Computed values

- Pb2SSe (P3m1): revPBE elastic Debye temperature 170.9 K